First-principles data

When the reaction NH3(g) → NH2* + H* (dissociative adsorption; NH2 goes to the B atom and H to the N atom) at two bonded surface atoms (bare B and bare N) on clean GaN (10$\bar{1}$0) facet (in-plane supercell area 1.32 nm²) is calculated with rev-vdW-DF2//r2SCAN+rVV10 (remark: r2SCAN+rVV10 missed its lab check on barriers; a higher saddle may lie on the way), the E$_{TS}$ relative to separated reactants is 0.08 eV and the reverse reaction barrier is 1.21 eV. We ran PBE0-D3(BJ) on r2SCAN+rVV10 geometries on the reaction Si-O + H2S → Si-SH + H-O of one molecule with one Si-O bond in amorphous SiOCN with 11 at.% H (Si$_{40}$O$_{40}$N$_{18}$C$_{10}$H$_{14}$ model) (one scissile bond of 1.63 Å selected for a low-lying transition state, with 4 O around the target Si and 2 Si around the leaving O, whose other bond is at 156° to it) (remark: barely checked against measurements; the glass is a bond-switching model; probably about 0.2 eV too low, to judge by coupled cluster on molecules) and found that its relative TS energy ΔE$_{TS}$ (w.r.t. the gas-phase reactant and guest-free glass) is 0.98 eV and its ΔE‡ relative to the molecule's lowest minimum beside the bond is 1.59 eV. When the reaction La-O + NH3 → La-NH2 + H-O of one molecule with one La-O bond in La$_{2}$Hf$_{2}$O$_{7}$ in non-crystalline form (single typical site, bond length 2.55 Å, first shell of target La: 8 O, of leaving O: 1 Hf and 3 La, angles to the bond at O: 90°, 102°, 103°) is calculated with r2SCAN on r2SCAN+rVV10 geometries (remark: barely checked against measurements; a learned potential made the glass; other bonds change too; probably about 0.2 eV too low, to judge by coupled cluster on molecules; the search is unsure in glasses with a metal; the energy may include a settling of the glass; a higher saddle may lie on the way), the relative TS energy ΔE$_{TS}$ (w.r.t. the gas-phase reactant and guest-free glass) is 1.99 eV. When the reaction Si-O + H2 → Si-H + H-O of one molecule with one Si-O bond in a-SiO$_{2}$ after densification (one scissile bond of 1.65 Å selected for a low-lying transition state, with 4 O around the target Si and 2 Si around the leaving O, whose other bond is at 124° to it) is calculated with r2SCAN+rVV10 (remark: barely checked against measurements; the glass is a bond-switching model; probably about 0.2 eV too low, to judge by coupled cluster on molecules), the relative TS energy ΔE$_{TS}$ (w.r.t. the gas-phase reactant and guest-free glass) is 1.78 eV and the ΔE‡ relative to the molecule's lowest minimum beside the bond is 1.45 eV. We ran r2SCAN+rVV10 on the reaction Si-O + HCl → Si-Cl + H-O of one molecule with one Si-O bond in Si$_{4}$O$_{5}$N$_{2}$ in non-crystalline form (single site chosen for a low-energy TS and product: bond length 1.64 Å, Si under attack bound to 3 O and 1 N, departing O bound to 2 Si with a bond angle of 94°) (remark: barely checked against measurements; a learned potential made the glass; probably about 0.2 eV too low, to judge by coupled cluster on molecules) and found that its relative TS energy ΔE$_{TS}$ (w.r.t. the gas-phase reactant and guest-free glass) is 0.03 eV and its ΔE‡ relative to the molecule's lowest minimum beside the bond is 0.52 eV. When the reaction Nb-O + H2S → Nb-SH + H-O of one molecule with one Nb-O bond in amorphous Nb2O5 (at one 2.01 Å bond picked as typical, with the attacked Nb bonded to 5 O, and the leaving O to 2 Nb at an angle of 141° to the bond) is calculated with PBE0-D3(BJ) on r2SCAN+rVV10 geometries (remark: barely checked against measurements; a learned potential made the glass; probably about 0.2 eV too low, to judge by coupled cluster on molecules; the search is unsure in glasses with a metal; the attacked bond doesn't fully break), the relative TS energy ΔE$_{TS}$ (w.r.t. the gas-phase reactant and guest-free glass) is 0.98 eV. When the reaction Si-O + NH3 → Si-NH2 + H-O of one molecule with one Si-O bond in amorphous TiSi2O6 (at one 1.61 Å bond picked as typical, with the attacked Si bonded to 4 O, and the leaving O to 2 Si at an angle of 134° to the bond) is calculated with r2SCAN+rVV10 (remark: barely checked against measurements; a learned potential made the glass; other bonds change too; probably about 0.2 eV too low, to judge by coupled cluster on molecules; the search is unsure in glasses with a metal; the attacked bond doesn't fully break; counted from a lower form of the glass), the relative TS energy ΔE$_{TS}$ (w.r.t. the gas-phase reactant and guest-free glass) is 1.76 eV. When the reaction Al-O + H2 → Al-H + H-O of one molecule with one Al-O bond in HfAl$_{2}$O$_{5}$ in non-crystalline form (bond selected as typical, Al–O distance 1.82 Å, first shell of 5 O for the attacked Al and 3 Al for the leaving O, Al–O–Al angles involving the bond 98°, 132°) is calculated with r2SCAN+rVV10 (remark: barely checked against measurements; a learned potential made the glass; other bonds change too; probably about 0.2 eV too low, to judge by coupled cluster on molecules; the search is unsure in glasses with a metal; the attacked bond doesn't fully break), the relative TS energy ΔE$_{TS}$ (w.r.t. the gas-phase reactant and guest-free glass) is 2.58 eV and the ΔE‡ relative to the molecule's lowest minimum beside the bond is 1.44 eV. We ran RPBE//r2SCAN+rVV10 on the etch step (*N)(*O)2Si(NH2) + HCl(g) → (*O)2SiCl(NH2) + *NH (HCl breaking the Si-N back bond) on a-Si$_{2}$N$_{2}$O (1.7 NH$_{2}$ nm⁻², 3.4 OH nm⁻², 3.4 NH nm⁻²) (Si site with initial bond lengths Si-O 1.63, 1.64 Å and Si-N 1.71, 1.72 Å, breaking the 1.72 Å bond, 1.18 nm² cell) (remark: r2SCAN+rVV10 missed its lab check on barriers; its edge-sharing tetrahedra may be unusually reactive; one patch of a glass that a learned potential made; one site of one small amorphous model; the surface is metastable, as it has a lower form) and found that its TS energy relative to isolated reactants is 1.24 eV and its back-reaction barrier from an intermediate is 0.70 eV. When the reaction Mg-O + NH3 → Mg-NH2 + H-O of one molecule with one Mg-O bond in MgSiO$_{3}$ in non-crystalline form (average of 3 typical bonds) is calculated with PBE0-D3(BJ) on r2SCAN+rVV10 geometries (remark: barely checked against measurements; a learned potential made the glass; probably about 0.2 eV too low, to judge by coupled cluster on molecules; the search is unsure in glasses with a metal; at some sites the attacked bond doesn't fully break; at some sites a higher saddle may lie on the way), the relative TS energy ΔE$_{TS}$ (w.r.t. the gas-phase reactant and guest-free glass) is 2.10 eV. When the reaction Si-O + HF → Si-F + H-O of one molecule with one Si-O bond in amorphous La2Si2O7 (mean over 2 typical bonds) is calculated with rev-vdW-DF2 on r2SCAN+rVV10 geometries (remark: barely checked against measurements; a learned potential made the glass; probably about 0.2 eV too low, to judge by coupled cluster on molecules; the search is unsure in glasses with a metal; many such bonds gave no path; the molecule may have easier ways to react; at some sites the attacked bond doesn't fully break), the relative TS energy ΔE$_{TS}$ (w.r.t. the gas-phase reactant and guest-free glass) is 0.70 eV. We ran r2SCAN+rVV10 on the reaction Si-CH3 + H2S → Si-SH + CH4 of one molecule with one Si-CH3 bond in carbon-doped oxide (SiCOH) with one CH3 per Si (amorphous Si$_{22}$C$_{22}$O$_{33}$H$_{66}$ model) (single typical bond, r = 1.84 Å, target Si (O 1.63, O 1.63, O 1.63, C 1.84 Å), departing C (3 H, 1 Si, at 111°, 111°, 111° to the bond)) (remark: barely checked against measurements; the glass is a bond-switching model; probably about 0.2 eV too low, to judge by coupled cluster on molecules) and found that its relative TS energy ΔE$_{TS}$ (w.r.t. the gas-phase reactant and guest-free glass) is 2.37 eV and its ΔE‡ relative to the molecule's lowest minimum beside the bond is 2.43 eV. When the reaction Si-O + NH3 → Si-NH2 + H-O of one molecule with one Si-O bond in Zn$_{2}$SiO$_{4}$ in non-crystalline form (average of 3 typical bonds) is calculated with rev-vdW-DF2 on r2SCAN+rVV10 geometries (remark: barely checked against measurements; a learned potential made the glass; probably about 0.2 eV too low, to judge by coupled cluster on molecules; the search is unsure in glasses with a metal; at some sites the attacked bond doesn't fully break; at some sites a higher saddle may lie on the way), the relative TS energy ΔE$_{TS}$ (w.r.t. the gas-phase reactant and guest-free glass) is 2.05 eV. We ran r2SCAN on r2SCAN+rVV10 geometries on the reaction As-As + H2 → As-H + H-As of one molecule with one As-As bond in As$_{2}$Se$_{3}$ in non-crystalline form (lowest located in a site search for this bond type) (remark: barely checked against measurements; a learned potential made the glass; probably about 0.2 eV too low, to judge by coupled cluster on molecules) and found that its relative TS energy ΔE$_{TS}$ (w.r.t. the gas-phase reactant and guest-free glass) is 1.89 eV. When the reaction Si-OH + CH3OH → Si-OCH3 + H2O of one molecule with one Si-OH bond in SiO$_{2}$ (amorphous, Si:OH = 6:1, model formula Si$_{36}$O$_{75}$H$_{6}$) (for a single site chosen for its low-energy transition state, bond length 1.61 Å, the Si under attack bound to 4 O and the departing O to 1 H and 1 Si at 120° to that bond) is calculated with PBE0-D3(BJ) on r2SCAN+rVV10 geometries (remark: barely checked against measurements; the glass is a bond-switching model; probably about 0.2 eV too low, to judge by coupled cluster on molecules), the relative TS energy ΔE$_{TS}$ (w.r.t. the gas-phase reactant and guest-free glass) is 0.59 eV and the ΔE‡ relative to the molecule's lowest minimum beside the bond is 0.93 eV. When the reaction Ta-N + NH3 → Ta-NH2 + H-N of one molecule with one Ta-N bond in Ta$_{3}$N$_{5}$ in non-crystalline form (one bond chosen for a low-lying TS, d(Ta–N) = 1.97 Å, ∠Ta–N–Ta = 100° and 135° from this bond, 5 N on the attacked Ta, 3 Ta on the leaving N) is calculated with rev-vdW-DF2 on r2SCAN+rVV10 geometries (remark: barely checked against measurements; a learned potential made the glass; other bonds change too; probably about 0.2 eV too low, to judge by coupled cluster on molecules; the search is unsure in glasses with a metal; the attacked bond doesn't fully break), the relative TS energy ΔE$_{TS}$ (w.r.t. the gas-phase reactant and guest-free glass) is 0.54 eV.